β-Si3N4 [P6_3/m], substitutional K on the Si site (K_Si), net charge -3, off-centre K in the optimised geometry, akin to an interstitial with an adjacent vacancy
functional: r²SCAN
remark: rough, as a distortion around the defect is nearly unstable
radial force constant for the shortest K–N contact (counting N atoms neighbouring K or its unrelaxed site): 4.6 eV/Å²
K–N stretching force constant for the 2nd nearest N atom among the neighbors of K and of its initial site: 2.9 eV/Å²
stretching constant k(K–N) for the 3rd–4th nearest N among atoms neighboring K or its starting site: 1.6 eV/Å²
K–N bond-stretching force constant (5th closest N atom among the neighbours of K and of its original site): -0.2 eV/Å²